Computed values

bare (0001)-oriented ruthenium surface, surface Ru atom (bonded to 9 Ru, and to 2 C of the adsorbate; 0.1 Å above the adsorbate-free surface's top heavy atom) beside the adsorbed product of the step Pt(MeCp)Me3 → C9H15Pt* + H* (Pt(MeCp)Me3 dissociates at a C-H bond of the ring's methyl), surface concentration Γ = 0.99 nm⁻² by r2SCAN ΔSCF on r2SCAN+rVV10 geometries (remark: its lab check passed, but had no case like this; the product may have lower forms) → BE(Ru 3d5/2) relative to the Fermi edge with single-line experimental calibration 279.65 eV, ΔEB(Ru 3d5/2) relative to the substrate line -0.34 eV, Ru 3d5/2 XPS shift due to initial-state effects, measured from the substrate's own peak -0.34 eV, screening component of the substrate-referenced ruthenium 3d5/2 binding-energy shift 0.00 eV
surface reaction SiHOC(CH3)(CHC(CH3)(O))_ads → acac_ads + SiH_ads on Mo(110), acac: acetylacetonate by r2SCAN+rVV10//rev-vdW-DF2 (remark: not checked against measurements) → reaction energy relative to isolated adsorbed species, without coadsorbate interactions -0.88 eV
interstitial B at the coincidence interface of RuAl(110) with Ta-terminated WC-type TaN(0001), one solute atom per 1.51 nm², with TaN strained 1.6% and -0.5% to fit a 6:10 surface-cell match at 24.7° rotation by PBEsol (remark: the same calculation in r2SCAN missed its lab check; an idealized interface, with no sites tried inside the TaN; the conductor would break within itself first) → effect of solute on work of separation, per solute atom, Rice-Wang (positive = cohesion-enhancing, negative = embrittling), RuAl-side fracture surface carrying the solute -0.29 eV
second intermediate in the aqueous cleavage of the Ge-Ge bond of Ge(GeH3)2(OH)-GeH3 (a cluster model of germanium) by OH⁻, 3 further explicit waters, etchant at 1 mol/L, associative path; at this point: with the bond broken and a new group on the center by ωB97M-V/SMD//B3LYP-D4 → intrinsic atomic orbital (IAO) charge on the Ge center 0.89 e, IAO partial charge of the leaving germanium atom -0.39 e
wurtzite Al0.67Sc0.33N:Mg (6.25% of cation sites) with compensating N vacancies (2.08% of N sites), fully relaxed, single Al29Sc16Mg3N47 SQS by r2SCAN+rVV10 (remark: this method missed its lab check) → electromechanical coupling coefficient k_t² 25.0 %
Ti2 cluster on defective freestanding 1L-MoS2, with 1 of every 16 top-face S atoms missing, most stable flat-lying geometry by r2SCAN+rVV10 (remark: the flat form isn't level) → shortest Ti-Ti distance in the cluster 2.68 Å, shortest interatomic distance to S in the surface 2.40 Å, Q_Bader of the cluster 1.78 e, total Hirshfeld spin moment of the cluster 1.5 μB, adhesion energy relative to the free cluster frozen in its supported geometry (positive = bound) 6.84 eV
α-cristobalite SiO2(101) at a hydroxyl coverage of 4.9 nm⁻² (one OH per silanol Si), reaction O-H* + SiMe3(NHSiMe3) → O-SiMe2(NHSiMe3)* + CH4 (first ligand exchange), simulation cell of area 1.63 nm² by transition-state theory on HSE06-D3(BJ)//r2SCAN+rVV10 with a ωB97M-V cluster correction (remark: r2SCAN+rVV10 missed its lab check on barriers) → log10 of the rate constant (s⁻¹) for reaction from the adsorbed state at 100 °C -13.5, log10 of the rate constant (s⁻¹) for reaction from the adsorbed state at 200 °C -8.1, log10 of the rate constant (s⁻¹) for reaction from the adsorbed state at 300 °C -4.6, log10 of the rate constant (s⁻¹) for reaction from the adsorbed state at 400 °C -2.2
the gas-phase dissociative electron attachment e⁻ + RuMeCl → RuMe⁻ + Cl by ωB97M-V//ωB97X-D3(BJ) (remark: not checked against measurements; a ground state's spin is unsure; spin-contaminated) → Eth (thermochemical, 0 K) 2.96 eV